{"formula": "monoclinic ZrSn2S6 (zirconium tin sulfide)", "sg": "#12", "xc": "MACE-MPA-0 (machine-learned potential)", "remark": "doubtful: it includes the strain energy of another functional's geometry", "formation energy [eV/atom]": -0.72}
{"formula": "rhombohedral Ce2TeH4", "sg": "#166", "xc": "MACE-MPA-0 (machine-learned potential)", "formation energy [eV/atom]": -0.81}